PtIrRu4W2 (space group P1, No. 1)
functional: HSE
calculated E$_{gap}$: 0.0 eV